Simulation summary

Q: What does RPBE ΔSCF on r2SCAN+rVV10 geometries give for a surface Mo atom (bonded to H and 10 Mo, and to C of the adsorbate; level with the adsorbate-free surface's top heavy atom) beside intact adsorbed (benzene)(1,3-cyclohexadiene)ruthenium on bare (110)-oriented molybdenum surface (adsorbed at a surface density of 0.89 × 10¹⁴ per cm²) (remark: its lab check passed, but had no case like this; partly dissociated, with a bond stretched by over 18%)?
A: The core-level Mo 3d5/2 binding energy (from the Fermi level, calibrated to one measured line) is 227.78 eV and the core-level Mo 3d5/2 binding-energy shift (relative to the substrate's own line) is -0.12 eV.